First-principles data

tetragonal Ba<sub>2</sub>YTaO<sub>6</sub> was studied in Boltzmann equation in r2SCAN, where its Wigner coherence term as a fraction of the total lattice thermal conductivity at room temperature (r2SCAN, Boltzmann transport) equals 21 %, its isotropic average of the lattice thermal conductivity at room temperature at the r2SCAN level equals 2.1 W/m-K, its lattice thermal conductivity anisotropy ratio κ<sub>max</sub>/κ<sub>min</sub> at room temperature (BTE, r2SCAN) equals 1.07, its minimum over directions of the lattice thermal conductivity κ<sub>l</sub> at room temperature from r2SCAN Boltzmann transport equals 2.05 W/m-K and its mean fractional phonon linewidth at room temperature from r²SCAN Boltzmann transport calculations equals 4.3 %. CsNbWN4 (cesium niobium tungsten nitride) [P63, hexagonal] (temperature: 300) was studied in r²SCAN, where its largest principal value of the r2SCAN BTE lattice thermal conductivity tensor at room temperature equals 2.08 W/m-K, its minimum over directions of the lattice thermal conductivity κ<sub>l</sub> at room temperature from r2SCAN Boltzmann transport equals 1.29 W/m-K, its lattice thermal conductivity anisotropy ratio κ<sub>max</sub>/κ<sub>min</sub> at room temperature (BTE, r2SCAN) equals 1.61, its Tr(κ<sub>L</sub>)/3 of the isotopically pure material at room temperature (BTE, r2SCAN functional) equals 1.55 W/m-K, its mean relative phonon linewidth at room temperature (r2SCAN) equals 6.0 % and its r2SCAN coherence fraction κ<sub>C</sub>/(κ<sub>P</sub> + κ<sub>C</sub>) at room temperature equals 27 %. tetragonal CaRhH [P4/mmm] was studied in r²SCAN, where its ΔE<sub>f</sub> equals -0.53 eV atom⁻¹. Within linear response in LDA, BaNi2P2 [I4/mmm] is found to have a maximum Stoner product Iχ_0 of 0.46. tetragonal RbNa<sub>2</sub>Mg<sub>2</sub>Sb<sub>4</sub> [P4/nmm] was studied in r²SCAN, where its net magnetization equals 0.00 μ_B/atom. Within HSE06, tetragonal CdCrO<sub>4</sub> [I4<sub>1</sub>/amd] is found to have a theoretical minimum direct energy gap of 3.54 eV. Within anisotropic Eliashberg theory in PBEsol, tetragonal Ti<sub>3</sub>Mo<sub>2</sub>In [P4/mmm] is found to have an anisotropic Eliashberg T<sub>c</sub> of 3.5 K. Within r2SCAN+rVV10, rhombohedral CaMgP<sub>2</sub>Se<sub>6</sub> [R3] is found to have a ΔE<sub>f</sub> of -0.87 eV atom⁻¹. LiBaAuS2 [P3m1] was studied in r2SCAN+rVV10, where its net magnetization equals 0.00 μ_B/atom. Within r²SCAN, RbSbCl3F [P21/m] is found to have a highest Γ-point phonon frequency without LO–TO splitting of 559 1/cm, a dominant Raman peak position (120–400 cm⁻¹ window) of 274 1/cm, a scattering efficiency S of the strongest band at Raman shifts from 120 to 400 cm⁻¹ of 1723.5 10⁻⁹ per cm and steradian, a total Raman scattering efficiency in the 120–400 cm⁻¹ range (excluding LO modes) of 2381.2 10⁻⁹ per cm and steradian and a peak area of the strongest Raman mode in the 120–400 cm⁻¹ region normalized to the area of the entire spectrum of 61 %. Within r2SCAN+rVV10, orthorhombic PdPt<sub>2</sub>In<sub>3</sub> [Cmmm] is found to have a ρ of 11.54 g/cc, a decomposition energy ΔE<sub>d</sub> (compound minus competing phases) of 21 meV per atom, a cohesive energy per atom of 4.68 eV atom⁻¹ and a density of states at the Fermi energy of 0.29 per eV per atom. Within PBEsol, cubic Y<sub>4</sub>PtTe<sub>3</sub> [Pm-3m] (wavelength: 633, thickness: 10) is found to have a smallest principal plasma frequency ħω_p of 3.63 eV, a reflectivity at 633 nm of 23 %, a −ε′/ε″ (633 nm) of 0.00, a perceptual lightness L* of 60, a color coordinate a* of -12 and a b* component in CIE L*a*b* color space of -10.